Computed values

- Hf$_6$Rh$_7$Al$_{16}$ [Fm$\bar{3}$m]: r2SCAN ε$_1$ at 633 nm 8.0, imaginary dielectric function ε$_2$(633 nm) 15
- Dy$_3$Se$_4$ [I$\bar{4}$3d]: r2SCAN ε$_1$ at 633 nm 5.3, imaginary dielectric function ε$_2$(633 nm) 3.8
- Nb$_2$Ru$_5$SiB$_2$ [P4/mbm]: r2SCAN ε$_1$ at 633 nm 20, imaginary dielectric function ε$_2$(633 nm) 27
- LaAu$_2$Ge [P6$_3$/mmc]: r2SCAN ε$_1$ at 633 nm -0.70, imaginary dielectric function ε$_2$(633 nm) 13
- Eu3InO [Pm-3m]: r2SCAN+rVV10 ε$_1$ at 633 nm 4.6, imaginary dielectric function ε$_2$(633 nm) 13
- Ba$_3$PdAu$_3$ [Imm2]: r2SCAN ε$_1$ at 633 nm 1.6, imaginary dielectric function ε$_2$(633 nm) 11
- VCr3Al2 [P4mm]: r2SCAN ε$_1$ at 633 nm 12, imaginary dielectric function ε$_2$(633 nm) 22
- Ru$_3$IrO$_8$ [Immm]: r2SCAN ε$_1$ at 633 nm -2.5, imaginary dielectric function ε$_2$(633 nm) 7.8
- TaCrPt$_2$ [P4/mmm]: r2SCAN ε$_1$ at 633 nm 11, imaginary dielectric function ε$_2$(633 nm) 28
- ZrNiAl$_2$ [R$\bar{3}$m]: r2SCAN ε$_1$ at 633 nm 4.3, imaginary dielectric function ε$_2$(633 nm) 18
- YRh$_4$Al$_8$ [I4/mmm]: r2SCAN ε$_1$ at 633 nm -8.4, imaginary dielectric function ε$_2$(633 nm) 9.9
- CaNbGe [P4/nmm]: r2SCAN ε$_1$ at 633 nm 12, imaginary dielectric function ε$_2$(633 nm) 18